LDA+U predicts that a (110)-oriented surface of monoclinic yttrium nickel fluoride (YNiF5) in C2/c (10.1 Å slab) (remark: not the ground state) has an electron affinity of 5.32 eV.
HISS gives a (001) film of rubidium titanium selenide (RbTiSe2) (thickness: approx. 8 Å, indexing: ordered cell, substitution: Te for outermost Se) an electron affinity of 3.85 eV.
MACE-MPA-0 (machine-learned potential) predicts that monoclinic Y5Fe2 intermetallic in C2/c has a shear modulus (Hill average) of 22.40 GPa, a Young's modulus (Hill average) of 58.52 GPa, a Poisson's ratio (Hill average) of 0.306, a longitudinal speed of sound in a polycrystal of 3.916 km/s, a transverse speed of sound in a polycrystal of 2.070 km/s and an elastic Debye temperature of 234.9 K.
MACE-MPA-0 (machine-learned potential) predicts that orthorhombic Cs2InCrI3Cl3 in Fmm2 (remark: doubtful: the cell and its end members may not have kept one structure) has an energy of mixing from Cs2InCrCl6 and Cs2InCrI6 in the Fm-3m structure of 16.80 meV/atom.
AM05 predicts that a (100)-oriented surface of tetragonal sodium mercury tin selenide (Na2HgSnSe4) in I-4 (10.1 Å slab) (remark: doubtful: it includes the strain energy of another functional's geometry) has a surface energy of 0.22 J/m².
r2SCAN predicts that hexagonal V2SiN2S2 in P-6m2 has a volume of 11.5 Å³ per atom.
HSE12s predicts that the Mo_Ta⁰ defect (next to 8 Ta) in triclinic Ta7Mo intermetallic in P-1 (32-atom host supercell) has a density of states within about 0.4 eV of the Fermi level of 0.988 states/eV per atom.
r2SCAN predicts that orthorhombic Ni8CrIn7 intermetallic in Cmmm (middle dopant–dopant configuration) (remark: doubtful) has an interaction energy of the pair (negative for attraction) of 0.068 eV.
HSE06 predicts that a sheet of Si2Te3 in P-31m (3 layers) has a theoretical band gap of 0.00 eV. Measurements on bulk Si2Te3 (hexagonal, P-31c) find a band gap of 1.89 eV.
PBEsol predicts that the P_S defect (site 2 of 4) in monoclinic yttrium sulfide (Y5S7) in C2/m (substitution level 1/21) has a density of states within about 0.4 eV of the Fermi level of 0.129 states/eV per atom.
PBEsol predicts that a (001)-oriented surface of orthorhombic hafnium copper silicide (Hf2CuSi4) in Cmcm (7.3 Å slab) has a density of states within about 0.2 eV of the Fermi level of 0.452 states/eV per atom.
r2SCAN gives the Vac_Si⁰ defect in tetragonal Ge2Si in I4_1/amd (supercell size: 30 atoms, chemical potential limit: Ge-rich) a formation energy of 3.23 eV.
r2SCAN gives the P_S defect (4-fold site) in triclinic scandium sulfide (Sc3S4) in P-1 (substitution level 1/16) a substitution energy of 1.75 eV.
HSE06 predicts that the Cu_i⁰ defect in trigonal Ba3NiSb2O9 in P-3m1 (pure-element reservoirs, 30-atom supercell) (remark: doubtful: it includes the strain energy of another functional's geometry) has a formation energy of 3.66 eV.
rev-vdW-DF2 gives the Li_Mg defect in tetragonal Mg2Pt9Ag intermetallic in P4/mmm (substitution level 1/4) a density of states within about 0.4 eV of the Fermi level of 0.780 states/eV per atom.
r2SCAN gives the Ar_i⁰ defect in tetragonal barium magnesium tin antimonide (Ba2Mg4Sn3Sb) in P-4m2 (30-atom host supercell) a largest shift of a host atom of 0.929 Å.